DFT results

When acetic acid adsorbed on α-cristobalite SiO2(101) with 4.9 single silanols per nm² (non-dissociative adsorption, θ = 0.61 nm⁻²) is calculated with RPA+rSE@PBEsol//r²SCAN+rVV10 (remark: the same calculation in CCSD(T)-corrected RPA+rSE missed its lab check), the adsorption energy (negative if bound) is -0.86 eV.